Computed values

[r2SCAN+rVV10] AuScSnTe3 (P21/m): electron mass (at 15° from a) = 0.23 m_e, electron mass (along b) = 0.37 m_e, electron mass (at 15° from the normal to the ab plane) = 1.6 m_e
[r2SCAN+U] BiNiNbO5 (P-1, #2): electron mass (at 13° from [11−1]) = 1.8 m_e, electron mass (at 17° from [011]) = 3.4 m_e, electron mass (at 12° from the normal to the bc plane) = 3.8 m_e
[r2SCAN+rVV10] La2SnI8 (C2/m, #12): electron mass (along b) = 1.3 m_e, electron mass (along c) = 2.1 m_e, electron mass (normal to the bc plane) = 4.1 m_e
[r2SCAN+U] monoclinic cerium niobate: electron mass (at 9° from [10−1]) = 1.3 m_e, electron mass (at 16° from [101]) = 2.9 m_e, electron mass (along b) = 3.2 m_e
[DFT (r2SCAN)] SrGe7P12 (R-3, #148): electron mass (in the ab plane) = 0.97 m_e, electron mass (along c) = 0.57 m_e
[r2SCAN+rVV10] NH4Zn(NH3)PO4 (P21/c, #14): electron mass (at 6° from [10−1]) = 0.47 m_e, electron mass (along b) = 0.48 m_e, electron mass (at 24° from the normal to the bc plane) = 0.49 m_e
[r2SCAN+rVV10] Cs2N2Te (R-3m): electron mass (in the ab plane) = 1.6 m_e, electron mass (along c) = 1.2 m_e
[r2SCAN+U] nickel manganite (NiMn2O4) (Imma, #74): electron mass (along b) = 0.85 m_e, electron mass (along a) = 0.85 m_e, electron mass (along c) = 1.4 m_e
[r2SCAN+U] perovskite gadolinium manganite: electron mass (along b) = 0.60 m_e, electron mass (along a) = 3.8 m_e, electron mass (along c) = 6.1 m_e
[DFT (r2SCAN)] KBaTaO4 (I4mm): electron mass (in the ab plane) = 0.32 m_e
[r2SCAN+U] NaWF6 (C2/m, #12): electron mass (at 12° from the normal to the bc plane) = 19 m_e, electron mass (along b) = 21 m_e, electron mass (at 12° from c) = 41 m_e
[r2SCAN+rVV10] Rb3Pd2Br7 (I4/mmm, #139): electron mass (in the ab plane) = 0.79 m_e, electron mass (along c) = 16 m_e
[r2SCAN+U] NaAc3Co2O9 (P321, #150): electron mass (in the ab plane) = 0.89 m_e, electron mass (along c) = 14 m_e
[r2SCAN+U] iron cobaltite (Co2FeO4) (Imma, #74): electron mass (along b) = 1.6 m_e, electron mass (along a) = 4.3 m_e, electron mass (along c) = 4.8 m_e
[r2SCAN+rVV10] K2LaPmTe4 (P2/m, #10): electron mass (at 7° from a) = 0.50 m_e, electron mass (along b) = 0.51 m_e, electron mass (at 7° from the normal to the ab plane) = 0.75 m_e
[DFT (r2SCAN)] KAcCuO3 (C2/m, #12): electron mass (along b) = 0.60 m_e, electron mass (at 2° from a) = 16 m_e
[r2SCAN+rVV10] RbLiGeBr4 (P21/m): electron mass (along a) = 0.20 m_e, electron mass (along b) = 4.7 m_e, electron mass (normal to the ab plane) = 37 m_e
[r2SCAN+rVV10] C14H12Br2O6Zn (C2/c): electron mass (along b) = 1.6 m_e, electron mass (along a) = 6.8 m_e
[DFT (r2SCAN)] Ac2SeF4 (R-3m, #166): electron mass (in the ab plane) = 0.56 m_e, electron mass (along c) = 0.70 m_e
[DFT (r2SCAN)] Rb3Fe2H9 (P63/mmc, #194): electron mass (along c) = 39 m_e
[DFT (r2SCAN)] AgRhF4 (P21/c): electron mass (at 8° from c) = 2.9 m_e, electron mass (along b) = 2.9 m_e, electron mass (at 8° from the normal to the bc plane) = 14 m_e
[DFT (r2SCAN)] PbSb2O6-type strontium metaantimonate: electron mass (in the ab plane) = 0.38 m_e, electron mass (along c) = 0.57 m_e
[r2SCAN+U] PbCo2SbO6 (R3, #146): electron mass (in the ab plane) = 7.2 m_e, electron mass (along c) = 9.3 m_e
[r2SCAN+U+rVV10] LiAgFeBr5 (C2/c): electron mass (at 19° from the normal to the bc plane) = 14 m_e, electron mass (at 19° from c) = 25 m_e
[r2SCAN+U] melilite-type K2CoV2O7: electron mass (in the ab plane) = 15 m_e, electron mass (along c) = 35 m_e
[DFT (r2SCAN)] CsCuInP6O18 (P-1, #2): electron mass (along a) = 3.5 m_e
[DFT (r2SCAN)] LaRh2O6 (P-31m): electron mass (in the ab plane) = 8.4 m_e
[r2SCAN+rVV10] C9H7ClN2O2 (P-1, #2): electron mass (at 10° from a) = 2.2 m_e, electron mass (at 6° from c) = 9.2 m_e
[DFT (r2SCAN)] M'-yttrium tantalate (P2/c, #13): electron mass (at 35° from c) = 1.2 m_e, electron mass (at 35° from the normal to the bc plane) = 2.4 m_e, electron mass (along b) = 2.6 m_e
[DFT (r2SCAN)] KSc(SeO3)2 (Pnma, #62): electron mass (along b) = 2.4 m_e, electron mass (along c) = 4.8 m_e, electron mass (along a) = 8.2 m_e
[DFT (r2SCAN)] Ba2RhTaO6 (P63/mmc, #194): electron mass (in the ab plane) = 4.8 m_e, electron mass (along c) = 1.7 m_e
[r2SCAN+rVV10] boron triiodide (BI3) (P63/m, #176): electron mass (in the ab plane) = 1.7 m_e, electron mass (along c) = 3.7 m_e